## W2Si [I4/mcm], spin-orbit: if heavy
Eliashberg theory (on r2SCAN's linear response, with PBEsol's spin-orbit correction) results
r2SCAN superconducting coherence length in the clean limit, including any spin-orbit correction: 173 nm
relative spread of the superconducting gap over the Fermi surface (r2SCAN, with any SOC correction): 41 %
electron–phonon coupling constant times mean square phonon energy: 270.1 meV²

## Ta4Mo [I4/m]
Eliashberg theory (on r2SCAN's linear response, with PBEsol's spin-orbit correction) results
r2SCAN superconducting coherence length in the clean limit, including any spin-orbit correction: 91 nm
λ⟨ω²⟩ (r2SCAN, with any SOC correction): 185 meV²
ω<sub>log</sub> (r2SCAN, with any SOC correction): 14.2 meV

## A15 Nb<sub>3</sub>Te
Eliashberg theory (on r2SCAN's linear response, with PBEsol's spin-orbit correction) results
r2SCAN superconducting coherence length in the clean limit, including any spin-orbit correction: 117 nm
λ⟨ω²⟩ (r2SCAN, with any SOC correction): 262 meV²
logarithmically averaged phonon energy ħω_log: 18.8 meV

## MgHf<sub>3</sub>N<sub>4</sub> [R-3m], spin-orbit: if heavy
Eliashberg theory (on r2SCAN's linear response, with PBEsol's spin-orbit correction) results
r2SCAN superconducting coherence length in the clean limit, including any spin-orbit correction: 47 nm
relative spread of the superconducting gap over the Fermi surface (r2SCAN, with any SOC correction): 51 %
λ⟨ω²⟩ (r2SCAN, with any SOC correction): 1090 meV²

## 1T-RhTe<sub>2</sub>
Eliashberg theory (on r2SCAN's linear response, with PBEsol's spin-orbit correction) results
r2SCAN superconducting coherence length in the clean limit, including any spin-orbit correction: 160 nm
λ⟨ω²⟩ (r2SCAN, with any SOC correction): 123 meV²
ω<sub>log</sub> (r2SCAN, with any SOC correction): 8.9 meV

## ScHfRh<sub>2</sub> [I4/mmm], spin-orbit: if heavy
Eliashberg theory (on r2SCAN's linear response, with PBEsol's spin-orbit correction) results
r2SCAN superconducting coherence length in the clean limit, including any spin-orbit correction: 508 nm
relative spread of the superconducting gap over the Fermi surface (r2SCAN, with any SOC correction): 98 %
λ⟨ω²⟩ (r2SCAN, with any SOC correction): 114 meV²

## HfTaN [P4/nmm]
Eliashberg theory (on r2SCAN's linear response, with PBEsol's spin-orbit correction) results
r2SCAN superconducting coherence length in the clean limit, including any spin-orbit correction: 107 nm
λ⟨ω²⟩ (r2SCAN, with any SOC correction): 577 meV²
logarithmically averaged phonon energy ħω_log: 18.9 meV

## Ti<sub>2</sub>CSb [P6<sub>3</sub>/mmc], spin-orbit: if heavy
Eliashberg theory (on r2SCAN's linear response, with PBEsol's spin-orbit correction) results
r2SCAN superconducting coherence length in the clean limit, including any spin-orbit correction: 163 nm
λ⟨ω²⟩ (r2SCAN, with any SOC correction): 560 meV²

## Hf<sub>2</sub>Zr<sub>3</sub>N<sub>4</sub> [C2/m], spin-orbit: if heavy
Eliashberg theory (on r2SCAN's linear response, with PBEsol's spin-orbit correction) results
r2SCAN superconducting coherence length in the clean limit, including any spin-orbit correction: 46 nm
relative spread of the superconducting gap over the Fermi surface (r2SCAN, with any SOC correction): 52 %
λ⟨ω²⟩ (r2SCAN, with any SOC correction): 948 meV²

## PaC [Fm-3m]
Eliashberg theory (on r2SCAN's linear response, with PBEsol's spin-orbit correction) results
r2SCAN superconducting coherence length in the clean limit, including any spin-orbit correction: 78 nm
λ⟨ω²⟩ (r2SCAN, with any SOC correction): 688 meV²
logarithmically averaged phonon energy ħω_log: 27.8 meV

## ScHfN<sub>2</sub> [I4<sub>1</sub>/amd], spin-orbit: if heavy
Eliashberg theory (on r2SCAN's linear response, with PBEsol's spin-orbit correction) results
r2SCAN superconducting coherence length in the clean limit, including any spin-orbit correction: 425 nm
relative spread of the superconducting gap over the Fermi surface (r2SCAN, with any SOC correction): 49 %
λ⟨ω²⟩ (r2SCAN, with any SOC correction): 1046 meV²

## face-centered cubic Pt, spin-orbit: if heavy
Eliashberg theory (on r2SCAN's linear response, with PBEsol's spin-orbit correction) results
r2SCAN superconducting coherence length in the clean limit, including any spin-orbit correction: 265 nm
electron–phonon coupling constant times mean square phonon energy: 84.5 meV²